{"compound": "HfFe₄Ag", "space_group": "F4̄3m", "method": "r2SCAN meta-GGA", "states at the Fermi level per eV per atom of its element (Hf 5d)": 0.40, "states at the Fermi level per eV per atom of its element (Fe 3d)": 0.23, "states at the Fermi level per eV per atom of its element (Ag 4d)": 0.040}
{"compound": "CaLa2RuO6", "space_group": "P21/c", "method": "r2SCAN meta-GGA", "electron effective mass [electron masses]": 10.00}
{"compound": "LaSc₂Fe", "space_group": "P4/mmm", "method": "r2SCAN meta-GGA", "Curie temperature [K]": 701, "mean field temperature [K]": 1080, "Curie Weiss temperature [K]": 1080, "magnon bandwidth [meV]": 395}
{"compound": "CrSbS2", "space_group": "P21/m", "method": "r2SCAN meta-GGA", "magnetic moment [μB per atom]": 0.00}
{"compound": "Li₄CuTaO₆", "space_group": "C2", "method": "r2SCAN meta-GGA", "Neel temperature [K]": 39, "mean field temperature [K]": 50, "Curie Weiss temperature [K]": 14, "magnon bandwidth [meV]": 17, "fastest magnon speed [km/s]": 4.7, "slowest magnon speed [km/s]": 2.4}
{"compound": "Sr2NiIr3As4", "space_group": "P-4m2", "method": "r2SCAN meta-GGA", "permittivity at 633 nm (ε1)": -3.6, "permittivity at 633 nm (ε2)": 10}
{"compound": "CaHfTi₂O₇", "space_group": "P1̄", "method": "r2SCAN meta-GGA", "energy above hull [meV/atom]": 0.0, "cohesive energy [eV/atom]": 6.95, "density [g/cm³]": 5.62, "formation energy with spin-orbit coupling [eV/atom]": -3.518}
{"compound": "VPt9Al2", "space_group": "P4/mmm", "method": "r2SCAN meta-GGA", "shear modulus [GPa]": 100, "Young's modulus [GPa]": 265, "Poisson ratio": 0.32, "density [g/cm³]": 17.5, "hydrostatic bulk modulus [GPa]": 251, "universal anisotropy index": 0.19}
{"compound": "TaNb₂Rh", "space_group": "P4₂/mmc", "method": "r2SCAN meta-GGA", "field gradient Vzz (Ta) [×10²¹ V/m²]": 15.3, "field gradient's asymmetry (Ta)": 0.00, "quadrupole coupling size (Ta) [MHz]": 1170, "highest NQR line (Ta) [MHz]": 251, "field gradient Vzz (Nb) [×10²¹ V/m²]": 10.4, "field gradient's asymmetry (Nb)": 0.24}
{"compound": "Rb₂LiSb", "space_group": "Cmcm", "method": "r2SCAN+rVV10", "quadrupole coupling size (Li) [MHz]": 0.361, "highest NQR line (Li) [MHz]": 0.181, "field gradient Vzz (Sb) [×10²¹ V/m²]": 2.74, "field gradient's asymmetry (Sb)": 0.24, "quadrupole coupling size (Sb) [MHz]": 36.0, "highest NQR line (Sb) [MHz]": 10.7}
{"compound": "Sc2HfRu3", "space_group": "P4/mmm", "method": "r2SCAN meta-GGA", "permittivity at 633 nm (ε1)": 8.4, "permittivity at 633 nm (ε2)": 15}
{"compound": "RbCaMn₂Cl₈", "space_group": "P3̄", "method": "r2SCAN+U+rVV10", "formation energy [eV per atom]": -1.79}